According to PBEsol, Al3GaPBi2Sb (Cm, No. 8) has a density of 5.379 g/cm³, a mean distance to the nearest neighbour of 2.516 Å, a lattice constant a of 8.566 Å, a lattice constant b of 8.566 Å, a lattice constant c of 7.428 Å and a β of the conventional cell of 125.2 °. At the PBE+D4 level, the KO3Br (11-20) surface (R3m, No. 160) (film thickness 14.8 Å) shows an electron affinity of 2.81 eV. At the PBEsol level, a neutral Nb antisite on the Sr site (NbSr) in Sr2RuNbO6 (I4/m, No. 87) (30 atoms/cell) shows a density of states within about 0.4 eV of the Fermi level of 0.223 states/eV per atom, a spin polarisation near the Fermi level of 7.00 %, a net spin moment of the cell of 0.185 μB and a largest spin moment on one atom of 0.150 μB. According to PBE+D3(BJ), a substitutional P impurity at the S site (PS) (site 1 of 2) in Al4TeSeS2 (P3m1, No. 156) (1 out of 8) has a substitution energy of 1.93 eV. According to PBE, the rocksalt NbC (0 0 1) surface (Fm-3m, No. 225) (film thickness 4.4 Å) has a work function of 3.32 eV. Experimentally, NbC (Fm-3m) has a work function of 4.02 eV (298 K). At the PBE level, the IrCo2 (11-20) surface (P-3m1, No. 164) (film thickness 6.6 Å) shows a mean distance to the nearest neighbour of 2.422 Å, a distance between the film's outermost nuclei of 5.139 Å and a shortest distance between two atoms of 2.358 Å. According to PBEsol, the RuIn3 (0 0 1) surface (P42/mnm, No. 136) (film thickness 10.9 Å) has a surface energy of 1.50 J/m². At the PBE level, the Ti3CN2 (10-10) surface (P-3m1, No. 164) (film thickness 10.5 Å) shows a mean distance to the nearest neighbour of 2.020 Å, a distance between the film's outermost nuclei of 9.219 Å and a shortest distance between two atoms of 1.893 Å.